DFT results

Q: What does DFT-r2SCAN give for a peroxy linkage formed by self-trapped holes (charge state +2) in an amorphous oxide of In and Zn in the atomic ratio 2:1 (charge +2, as a peroxide ion, with O bonded to In at 2.21 Å, In at 2.33 Å, Zn at 2.47 Å, and O bonded to Zn at 1.98 Å, Zn at 2.09 Å, In at 2.31 Å) (remark: a learned potential made the glass)?
A: The O–O bond length is 1.498 Å, the harmonic wavenumber of the highest localised defect vibration (host immobilised) is 850 1/cm and the average Bader charge of those O atoms is -0.71 e.

Task: estimate the DFT-r2SCAN result for oxygen interstitial in melt-quenched amorphous InGaZnO₄ (3 K/ps) (charge 0, as a peroxide ion, with O bonded to Zn at 1.97 Å, Ga at 2.11 Å, In at 2.29 Å, and O bonded to Zn at 2.08 Å, Zn at 2.14 Å) (remark: a learned potential made the glass).
Answer: O–O bond length 1.496 Å, harmonic wavenumber of the highest localised defect vibration (host immobilised) 842 1/cm and average Bader charge of those O atoms -0.71 e